CH3 adsorbed on amorphous SiO2 with 4.1 OH per nm², coverage 0.69 per nm², intact by r²SCAN+rVV10 (remark: this method missed its lab check; one small patch, and a learned potential made the glass; the surface is metastable, as it has a lower form) => electronic adsorption energy ΔE_ads, exothermic negative -0.13 eV
amorphous-phase InGaZnO4, O atom (neighbours Ga at 1.88 Å (which has 4 O), Zn at 1.99 Å (4 O), Zn at 2.11 Å (4 O), In at 2.26 Å (5 O); 1.75 Å from the defect) at an O vacancy (charge +2; the missing O was bonded to 1 In and 2 Zn; nearest metals In at 2.2 Å, Zn at 2.4 Å, Zn at 2.5 Å, Ga at 2.7 Å and Ga at 2.8 Å) by r²SCAN with half a core hole (remark: such values missed their lab check; a learned potential made the glass) => chemical shift of the O K absorption edge onset vs. the same atom with the defect absent -0.17 eV, centre-of-gravity shift of the O K-edge absorption spectrum with respect to the same atom in the defect-free cell 0.05 eV
monoclinic HfO2 (P2_1/c, monoclinic), Hf_i defect, charge +3, spin 1/2, about C1 symmetry, nucleus: Hf with 7 O at 2.00 to 2.33 Å and 1 Hf at 2.56 Å, 2.56 Å from the atom with the most spin by PBEsol on HSE06 geometries => atomic spin population (Voronoi partitioning) 0.272 electrons
Ru(0001) with one hcp-bound O atom per four top-layer Ru atoms (2×2 periodicity), Cl atom (bonded to Si) of intact adsorbed SiMe2Cl2, coverage 0.99 per nm² by PBEsol ΔSCF on r²SCAN+rVV10 geometries (remark: its lab check passed, but had no case like this; at best metastable, as a reacted form is lower; the hole is probably overscreened in this small cell; a charge-transfer final state, so the main line may lie higher) => EB(Cl 2p3/2) (EF = 0, calibrated to one experimental line) 200.05 eV
diamond cubic Si, (Sn_Si + C_i) complex, in its lowest form at each charge by r²SCAN => relaxation volume ΔV_rel of the +1 charge state, Fermi energy at the valence band edge 20.6 Å^3, relaxation volume (charge state +1, electron reservoir at the CBM) 17.8 Å^3, biaxial strain coefficient of the defect formation energy ((001) plane, tensile positive), lowest value over all orientations, charge state +1, Fermi energy at the valence-band edge -236 meV/%, biaxial strain coefficient of the defect formation energy ((001) plane, tensile positive), highest value over all orientations, charge state +1, Fermi energy at the valence-band edge -1 meV/%, lowest slope of formation energy vs. tensile strain among defect orientations, uniaxial stress along [110], charge +1, Fermi level at the valence band maximum -146 meV/%, upper limit over orientations of the formation energy vs. tensile strain slope, uniaxial stress along [110], charge +1, Fermi energy at the valence band edge 59 meV/%
ion-pair production in the gas phase (e + SiH2FI → SiHFI⁺ + H⁻ + e) by ωB97M-V//ωB97X-D3(BJ) (remark: not checked against measurements) => minimum energy thermochemically required for the reaction at 0 K 10.78 eV
MgO (Fm-3m, cubic), oxygen recoil atom, bonded to 6 Mg, 184-atom cell at 0 K, kicked about 3° off [211], 33° from pointing at a bonded neighbour, on a line that passes 1.1 Å from the Mg atom 1.8 Å ahead, one trajectory after a recoil of 74 eV by r²SCAN molecular dynamics (remark: the pseudopotentials are a few % off in the closest collision) => kinetic energy of the primary knock-on atom at 2.64 fs 68.89 eV, kinetic energy of the primary knock-on atom at 3.79 fs 61.97 eV, kinetic energy of the primary knock-on atom at 5.81 fs 51.33 eV, kinetic energy of the primary knock-on atom at 8.47 fs 51.54 eV, kinetic energy of the primary knock-on atom at 12.22 fs 18.85 eV, kinetic energy of the primary knock-on atom at 18.35 fs 19.06 eV
amorphous InGaZnO4 capped with amorphous HfO2, In atom (bonded to 5 O at 2.13 to 2.33 Å; 0.9 Å into the amorphous InGaZnO4 from the interface) in a stack by r²SCAN ΔSCF on HSE06 geometries (remark: atoms' shifts narrowly missed their lab check; one small model of the interface) => In 3d XPS peak shift towards higher binding energy from the average position inside the amorphous InGaZnO4 0.16 eV
β-SiC, manganese-for-carbon substitution, +1 charge state with 2 unpaired electrons, Mn displaced to an interstitial-like position next to a vacancy by r²SCAN => d(Mn–Si) for the 3 closest Si neighboring Mn or its starting site 2.14 Å, Mn–Si bond-stretching force constant k (3 closest Si among the neighbours of Mn and of its original site) 14.5 eV/Å², d(Mn–C) for the 3 closest C neighboring Mn or its starting site 2.30 Å, Mn–C bond-stretching force constant k (3 closest C among the neighbours of Mn and of its original site) 2.3 eV/Å², Mn–Si distance (4th nearest Si among the neighbors of Mn and of its original site) 2.73 Å, longitudinal spring constant between manganese and its 4th nearest silicon atom among the neighbors of its relaxed and initial positions -0.8 eV/Å²
adsorbate-free α-Al2O3(0001), ordered monolayer of the phosphonic acid C12H24F3O3P (R-PO(OH)2 → RPO3H* + H*, R = 12,12,12-trifluorododecyl, H* on a surface anion), 2.56 molecules per nm², 1 per cell by BEEF-vdW on rev-vdW-DF2 geometries (remark: this kind of calculation missed its lab check; such changes were mostly too negative; protons moved, so the layer isn't quite the equation's product; includes a rearrangement of the surface) => work function change upon coating (vacuum level shift, no band bending) 0.43 eV
the Σ37 (743)[-111] symmetric tilt grain boundary in bcc Mo by r²SCAN (remark: may depend on the cell's size) => site-to-nucleus distance of the largest interstitial site 2.03 Å
V_O defect in the TiN(001)–a-Al2O3–TiN(001) sandwich, 5.4 Å from the electrode's outer plane at interface 1, in the amorphous Al2O3, at a site bonded to 3 Al, 8.6×10¹³ per cm² by r²SCAN (remark: one site in one model) => stable charge state for EF at the electrode Fermi level 0.00 e, ΔN_Bader of the electrode due to the defect (positive for electrons gained) -0.03, minimum Al–Al separation across the vacancy 2.80 Å
gas-phase dissociation Ge(allyl)Cl3 → GeCl3 + allyl by PBE0-D3(BJ)//ωB97X-D3(BJ) (remark: not checked against measurements) => bond dissociation energy (BDE) at 0 K 2.54 eV
polar orthorhombic (Pca21) Hf0.5Zr0.5O2 with Ge on 6.25% of the cation sites, (111) film at -2% biaxial strain, one quasi-random Hf15Zr15Ge2O64 cell, uniform polarization reversal through the tetragonal structure by r²SCAN+rVV10 (remark: not checked against measurements; the tetragonal structure is distorted) => ΔE between final and initial polarization states, E_final − E_initial, with dopants kept on their original sites -1.4 meV per formula unit, ferroelectric polarization Ps along c, half of the total reversal 2P_s 48.2 μC cm⁻², spontaneous polarization in the film thickness direction 28.9 μC cm⁻²
vitreous Si4O5N2, reaction Si-O + H2O → Si-OH + H-O of one molecule with one Si-O bond, at one 1.64 Å bond picked for a low transition state, with the attacked Si bonded to 3 O and 1 N, and the leaving O to 2 Si at an angle of 94° to the bond, in the product by r²SCAN+rVV10 (remark: a learned potential made the glass) => d(Si–O) between the attacked and leaving atoms 3.01 Å, Si–O_mol distance at the attacked Si 1.64 Å, interatomic distance between the reacting molecule's O and the migrating H 2.08 Å, distance d(O–H) between the leaving and transferred atoms 0.96 Å
pair of neutral Mn and Y atoms in vacuum, lowest electronic state found, relative to the separate atoms by scalar-relativistic r²SCAN (remark: not checked against measurements) => pair interaction energy at an interatomic distance of 0.6 Å 905.4 eV, pair interaction energy at an interatomic distance of 0.7 Å 527.3 eV, pair interaction energy at an interatomic distance of 0.8 Å 299.7 eV, pair interaction energy at an interatomic distance of 0.9 Å 173.0 eV, pair interaction energy at an interatomic distance of 1 Å 102.5 eV, pair interaction energy at an interatomic distance of 1.1 Å 61.64 eV